ZnPt₂La₂ (space group #12); r2SCAN; electronic density of states near the Fermi level (within about 0.4 eV) 0.669 states/eV per atom; largest normal-mode wavenumber at the simulation cell's Brillouin-zone center 168.4 1/cm
Pb₁₆Sr₅Ba₃ (space group #6), in the unit cell of Ba₃Sr₅Sn₁₆; vdW-DF-C09; electronic density of states near the Fermi level (within about 0.4 eV) 0.467 states/eV per atom
PtSn₂NbS₈ (space group #10); r²SCAN+D3(BJ); electronic density of states near the Fermi level (within about 0.4 eV) 0.274 states/eV per atom
TiNb3Co4Ni2Al2 (space group Cm); PBEsol; electronic density of states near the Fermi level (within about 0.4 eV) 0.904 states/eV per atom; largest normal-mode wavenumber at the simulation cell's Brillouin-zone center 411.4 1/cm
NiCr₄AgSe₈ (space group #216); LDA (remark: doubtful); electronic density of states near the Fermi level (within about 0.4 eV) 0.493 states/eV per atom; spin polarisation in the vicinity of the Fermi level 55.84 %; maximum site-projected spin moment 2.593 Bohr magnetons
Bi₆Ag₃PtNi₂ (space group #148), under biaxial strain of -0.5% in the (0001) plane; HSE06; electronic density of states near the Fermi level (within about 0.4 eV) 0.302 states/eV per atom; energy relative to the unstrained structure 0.355 meV per atom; mean in-plane stress (negative in compression) -0.579 GPa
AlPt (space group Pmma); PBEsol; electronic density of states near the Fermi level (within about 0.4 eV) 0.315 states/eV per atom; largest normal-mode wavenumber at the simulation cell's Brillouin-zone center 301.4 1/cm
Ag₈TiHfMg₂ (space group #71); PBEsol; electronic density of states near the Fermi level (within about 0.4 eV) 0.424 states/eV per atom; modulus of rigidity (Hill average) 30.92 GPa; E_Hill 84.95 GPa; largest normal-mode wavenumber at the simulation cell's Brillouin-zone center 249.2 1/cm; energy of mixing ΔE_mix (reference states: MgTiAg₄ and MgHfAg₄, both in space group Cmmm) 0.910 meV per atom; Hill-averaged Poisson ratio 0.374
V₃CN₂ (space group #46); r2SCAN; electronic density of states near the Fermi level (within about 0.4 eV) 0.289 states/eV per atom
In2Sc3P2N3 (space group C2/m); PBEsol; electronic density of states near the Fermi level (within about 0.4 eV) 0.200 states/eV per atom
In₃Fe₂Mn (space group #65); HSE06; electronic density of states near the Fermi level (within about 0.4 eV) 0.311 states/eV per atom; maximum site-projected spin moment 4.241 Bohr magnetons
Al₂Au₂ZrHf (space group #38); PBEsol (remark: doubtful: it relaxed to a cell whose proportions differ from the given one's by over 8%); electronic density of states near the Fermi level (within about 0.4 eV) 0.397 states/eV per atom; largest normal-mode wavenumber at the simulation cell's Brillouin-zone center 363.6 1/cm; energy of mixing ΔE_mix (reference states: ZrAuAl and HfAuAl, both in space group P-6m2) -8.330 meV per atom
Ni₃Ir₃Fe₃VNb₂ (space group #2); r2SCAN (remark: doubtful); electronic density of states near the Fermi level (within about 0.4 eV) 0.471 states/eV per atom; spin polarisation in the vicinity of the Fermi level -49.41 %; largest normal-mode wavenumber at the simulation cell's Brillouin-zone center 262.7 1/cm; maximum site-projected spin moment 2.713 Bohr magnetons; energy of mixing ΔE_mix (reference states: VFeIrNi and NbFeIrNi, both in space group Pmmm) 6.021 meV per atom
AgSn2Bi3 (space group Cc); LDA; electronic density of states near the Fermi level (within about 0.4 eV) 0.247 states/eV per atom
Pb6S5 (space group C2/m); PBEsol; electronic density of states near the Fermi level (within about 0.4 eV) 0.207 states/eV per atom
Pd₂NiTi₃Ge₃ (space group #38); HSEsol; electronic density of states near the Fermi level (within about 0.4 eV) 0.358 states/eV per atom; energy of mixing ΔE_mix (reference states: TiPdGe and TiNiGe, both in space group P-62m) 1.415 meV per atom